HKNaP [P3m1] by AFQMC -> cohesive energy 2.358 eV/atom
MgCdSi2As4 [I-4] by AFQMC -> cohesive energy 3.284 eV/atom
AgBO2 [I-42d] by AFQMC -> cohesive energy 5.181 eV/atom
AlPSeZn [R3m] by AFQMC -> cohesive energy 3.577 eV/atom
AlAs [P4_2/mnm] by AFQMC -> cohesive energy 3.816 eV/atom [experimental value: AlAs (F-43m): cohesive energy = 178 kcal/mol (four-coordinate structure)]
Be2NaP2Rb [P4mm] by AFQMC -> cohesive energy 3.154 eV/atom
ClLi [P6_3/mmc] by AFQMC -> cohesive energy 3.608 eV/atom [experimental value: ClLi (NaCl structure, Fm-3m): cohesive energy = 3.56 eV per atom]
zincblende CuI by AFQMC -> cohesive energy 2.856 eV/atom [experimental value: cohesive energy = 2.65 eV per atom]
KHI2 [I4/mcm] by AFQMC -> cohesive energy 2.358 eV/atom
CuInS2 [C2/m] by AFQMC -> cohesive energy 3.628 eV/atom
BeS [P-3m1] by AFQMC -> cohesive energy 4.418 eV/atom [experimental value: BeS (F-43m): cohesive energy = 199.7 kcal/mol]
BGaLi2S4 [I-4] by AFQMC -> cohesive energy 4.124 eV/atom
AlH6KLiNa [F-43m] by AFQMC -> cohesive energy 2.465 eV/atom
KHO [Cmc21] by AFQMC -> cohesive energy 3.453 eV/atom [experimental value: KHO (P21/m): cohesive energy = 3.3885 eV per atom (298 K)]
H2Rb2SSe [Pm] by AFQMC -> cohesive energy 2.877 eV/atom
Mg2SeTe [P4/mmm] by AFQMC -> cohesive energy 3.233 eV/atom